Computed values

| Compound | Symmetry | System | Theory | Remark | Result | experiment |
|---|---|---|---|---|---|---|
| Ta2NiRhB2 | Pmn21 | - | DFT (r2SCAN) | - | modulus of rigidity 155 GPa; tensile modulus 395 GPa | - |
| Zn7Ga2Ge3O16 | P2 | - | DFT (r2SCAN) | - | incompressibility 189 GPa | - |
| Ni10Ir5OsTe32 | C2/m | - | DFT (r2SCAN) | - | modulus of rigidity 21 GPa; tensile modulus 55 GPa | - |
| Ti4Ge2C3 | P-3m1 | - | DFT (r2SCAN) | - | crystallographic density Dx 5.52 g/cm³; E_compound − E_competing phases 93 meV per atom; cohesive energy 6.24 eV atom⁻¹; Fermi-level density of states 0.26 per eV per atom | - |
| Y2AlCr2F15 | R-3c | - | hybrid DFT (HSE06) | - | computed band gap Eg 5.84 eV | - |
| HgCd6Te7 | R3 | (10-10) surface | r2SCAN+rVV10 | - | γ_surf 0.42 J/m2 | - |
| GaAl3B5 | P-6m2 | - | DFT (r2SCAN) | - | heat of formation -0.01 eV atom⁻¹ | - |
| NiHf(BO3)2 | Pnn2 | - | r2SCAN+U | - | crystallographic density Dx 5.84 g/cm³; E_compound − E_competing phases 171 meV per atom | - |
| KYTe2 | R-3m | - | hybrid DFT (HSE06) | - | computed band gap Eg 2.02 eV | - |
| alpha-PbO2-type GeO2 | Pbcn | - | r2SCAN+rVV10 | - | crystallographic density Dx 6.38 g/cm³; E_compound − E_competing phases 33 meV per atom; cohesive energy 5.12 eV atom⁻¹ | GeO2 (rutile structure, P42/mnm): density 6.279 g/cm³ (298 K); GeO2 (rutile, P42/mnm): cohesive energy 340.9 kcal/mol |
| Ag | Cm | - | r2SCAN+rVV10 | - | heat of formation 0.06 eV atom⁻¹ | - |
| CsHf20C16Sb8 | P-3m1 | - | r2SCAN+rVV10 | - | incompressibility 71 GPa | - |
| LiB6C | Amm2 | - | r2SCAN+rVV10 | - | volume 7.4 Å³/atom | - |
| PdSe | P42/mbc | neutral selenium monovacancy (V_Se), in the selenium-rich limit | DFT (r2SCAN) | - | E_form 2.69 eV | - |
| CsTaWN4 | R-3m | - | r2SCAN+rVV10 | - | modulus of rigidity 23 GPa; tensile modulus 61 GPa | - |
| NaGdZn6V16O48 | P1 | - | r2SCANh | - | heat of formation -2.43 eV atom⁻¹ | - |
| Zr25Pd3Ge12 | P63/mcm | - | DFT (r2SCAN) | - | incompressibility 126 GPa | - |
| In8Al4SbAs11 | Pm | - | a fit to the RPA's screening (on r2SCAN's bands) | - | screening parameter 1.15 Å⁻¹ | - |
| BiGa(BO3)2 | C2 | - | r2SCAN+rVV10 | - | computed band gap Eg 4.55 eV | - |
| Ba3PtZrSe3S3 | Cc | - | DFT (r2SCAN) | - | volume 28.2 Å³/atom | - |
| ordered W0.5Mo0.5O3 | P-1 | - | DFT (r2SCAN) | - | modulus of rigidity 29 GPa; tensile modulus 71 GPa | - |
| Zn2SnSiN4 | Pc | - | DFT (r2SCAN) | - | heat of formation -0.52 eV atom⁻¹ | - |
| In2Ge2S5 | Pna21 | (100) surface | DFT (r2SCAN) | perhaps lowered by a distortion | γ_surf 0.34 J/m2 | - |
| Lu2Sc2GaAl3O12 | P-1 | - | hybrid DFT (HSE06) | - | computed band gap Eg 6.77 eV | - |